crystal	space group	theory	unit-cell parameter a [Å]	cell length c [Å]	crystallographic density Dx [g/cc]	⟨dNN⟩ [Å]	minimum distance from Mg to its nearest neighbors [Å]	longest Mg–neighbour distance in the first coordination sphere [Å]
MgAs2	I4_122, No. 98	r2SCAN	7.937	4.597	3.994	2.529	2.666	2.666